{"compound": "protonolysis reaction PtHF5(g) + H2(g) → PtH2F4(g) + HF(g)", "method": "CCSD(T)//ωB97X-D3(BJ)", "remark": "the same calculation in ωB97M-V missed its lab check on activation energies; DFT didn't confirm the whole path; a large T1 diagnostic; a species has a lower, rearranged form; strong spin-orbit coupling is left out; its basis overbinds saddles with such heavy atoms, so the barrier is probably too low", "transition-state enthalpy at 298 K (relative to the separated reactants, triplet path, step 2 of 2) [kJ/mol]": -156.9}
{"compound": "homogeneous gas reaction in which HfF4 and SiCl4 swap ligands to yield HfClF3 and SiCl3F", "method": "PW6B95-D3(BJ)//ωB97X-D3(BJ)", "remark": "not checked against measurements; part of the path wasn't followed, so the barrier may be higher", "transition-state enthalpy at 298 K (relative to the separated reactants, singlet path) [kJ/mol]": 35.4}
{"compound": "gas-phase ligand exchange Rh(EtCp)(chd) + AlCl3 → Rh(chd)Cl + Al(EtCp)Cl2", "system": "chd: 1,3-cyclohexadiene", "method": "ωB97M-V//ωB97X-D3(BJ)", "remark": "not checked against measurements", "transition-state enthalpy at 298 K (relative to the separated reactants, singlet path, step 1 of 2) [kJ/mol]": -19.3}
{"compound": "homogeneous gas reaction in which VCl4 and Al(C2H5)3 swap ligands to yield V(C2H5)Cl3 and Al(C2H5)2Cl", "method": "PBE0-D3(BJ)//ωB97X-D3(BJ)", "remark": "not checked against measurements; part of the path wasn't followed, so the barrier may be higher", "transition-state enthalpy at 298 K (relative to the separated reactants, doublet path) [kJ/mol]": -24.9}
{"compound": "homogeneous gas reaction in which WHF5 and AlH3 swap ligands to yield WH2F4 and AlH2F", "method": "ωB97M-V//ωB97X-D3(BJ)", "remark": "not checked against measurements; one step's saddle wasn't found in DFT", "transition-state enthalpy at 298 K (relative to the separated reactants, singlet path, step 2 of 2) [kJ/mol]": -153.7}
{"compound": "gas-phase ligand exchange MoO2(acac)2 + BH3 → MoH(O)2(acac) + BH2OC(CH3)(CHC(CH3)(O))", "system": "acac: acetylacetonate", "method": "r2SCAN-D4//ωB97X-D3(BJ) (ωB97X-V for some structures)", "remark": "not checked against measurements", "transition-state enthalpy at 298 K (relative to the separated reactants, singlet path, step 1 of 2) [kJ/mol]": -27.4}
{"compound": "homogeneous gas reaction in which HfI4 and BCl3 swap ligands to yield HfClI3 and BCl2I", "method": "r2SCAN-D4//ωB97X-D3(BJ)", "remark": "not checked against measurements", "transition-state enthalpy at 298 K (relative to the separated reactants, singlet path, step 2 of 2) [kJ/mol]": 31.6}
{"compound": "homogeneous gas reaction in which Mo(CH2CHCH2)4 and AlH3 swap ligands to yield MoH(CH2CHCH2)3 and AlH2(CH2CHCH2)", "method": "r2SCAN-D4//ωB97X-D3(BJ)", "remark": "not checked against measurements; a lower saddle may exist; one step's saddle wasn't found in DFT", "transition-state enthalpy at 298 K (relative to the separated reactants, singlet path, step 1 of 2) [kJ/mol]": 5.3}
{"compound": "gas-phase ligand exchange Ni(CH2CHCH2)Cp + SiF4 → NiCpF + SiF3CH2CHCH2", "method": "ωB97M-V//ωB97X-D3(BJ)", "remark": "not checked against measurements; spin-contaminated", "transition-state enthalpy at 298 K (relative to the separated reactants, singlet path, step 2 of 2) [kJ/mol]": 107.6}
{"compound": "gas-phase reaction CoCp(CO)2 + SiF(OSiH3)3 → CoF(CO)2 + Si(OSiH3)3(cyclo[CHCHCHCHCH])", "system": "second reactant: a molecular model of a fluoride; surface modeled: silica", "method": "ωB97M-V//ωB97X-D3(BJ)", "remark": "not checked against measurements; another of the model's groups binds in the highest saddle, which may lie too low", "transition-state enthalpy at 298 K (relative to the separated reactants, singlet path, step 2 of 2) [kJ/mol]": 196.3}